Calculations on a freestanding (101)-oriented HfO₂ thin film 4 cation layers thick, cut from the ferroelectric orthorhombic Pca2_1 phase (polar axis c, with 1 × (OH⁻ added on the positive face and H⁺ added on the negative face) per 36 Å² cell) with r2SCAN+rVV10 (remark: not checked against measurements) yield an effective coordination number (ECoN) of cation layer 1 from the positive polar face of 5.3, an effective coordination number (ECoN) of cation layer 2 from the positive polar face of 6.8, an effective coordination number (ECoN) of cation layer 3 from the positive polar face of 6.6 and an effective coordination number (ECoN) of cation layer 4 from the positive polar face of 5.1.
Calculations on a nonpolar o-phase (Pbcn) ZrO₂ (111) film with 5 layers of metal ions and vacuum on both sides (indexed on a 5.0 × 5.6 × 5.2 Å cell, with 4 H2O taken up on each face per 48 Å² cell) with r2SCAN+rVV10 (remark: not checked against measurements; the Pbcn crystal isn't quite a minimum) yield a CN_eff (cation layer 1 from the surface, two-face average) of 5.7, a CN_eff (cation layer 2 from the surface, two-face average) of 5.7 and a CN_eff (cation layer 3 from the surface, two-face average) of 5.8.
Calculations on an unsupported (001) nanosheet comprising 8 cationic layers of m-Hf₀.₅Zr₀.₅O₂ (P21/c) (Hf and Zr in alternate planes, with 2 × (O replaced by 2 F) on each face per 27 Å² cell) with r2SCAN+rVV10 (remark: not checked against measurements) yield an ECN of cation layer 1 from the higher-vacuum-level face of 6.5, an ECN of cation layer 2 from the higher-vacuum-level face of 6.8, an ECN of cation layer 3 from the higher-vacuum-level face of 6.8, an ECN of cation layer 4 from the higher-vacuum-level face of 6.8, an ECN of cation layer 5 from the higher-vacuum-level face of 6.8 and an ECN of cation layer 6 from the higher-vacuum-level face of 6.8.